First-principles data

crystal, space group, method, magnetic moment [μ_B/atom]
monoclinic AgBi₂F₈, No. 12, r2SCAN, 0.00
monoclinic Hf₂Cr₄Zn₃C₃, No. 15, r2SCAN, 0.00
orthorhombic HfZnGa, No. 74, r2SCAN, 0.00
monoclinic SrLaTi₂O₆, No. 7, r²SCAN+U, 0.10
rhombohedral Y₃FeCo₆Ni₂, No. 166, r2SCAN, 0.92
orthorhombic CaFeIr, No. 74, r2SCAN, 0.00
orthorhombic Sc₂TiIn, No. 63, r2SCAN, 0.00
Ba2RuO2Se2, C2/m, r2SCAN, 0.00
Rb2UI5Cl, I4mm, r²SCAN+U, 0.00
triclinic MnH₁₀As₄O₁₆, No. 2, r²SCAN+U+rVV10, 0.00
tetragonal Ba₂CuAuO₄, No. 123, r2SCAN, 0.08
orthorhombic Ti₅Ga₂Te₂, No. 64, r2SCAN, 0.00